DFT results

InGaZnO4 (amorphous), Zn atom (bonded to 4 O; 3.40 Å from the defect) at an O vacancy holding one H (charge -1; as H on metal; the missing O was bonded to 2 In, 1 Ga and 1 Zn; nearest metals In at 2.1 Å, Ga at 2.1 Å, Zn at 2.2 Å, In at 2.3 Å and Zn at 3.3 Å) by r2SCAN meta-GGA (remark: such values missed their lab check; a learned potential made the glass; it may ionize in a larger cell; metals trap two of the electrons, and in HSE06 such forms are almost never as stable as charge +1) -> ⁶⁷Zn NQCC (C_Q) -17.6 MHz, EFG asymmetry parameter η 0.77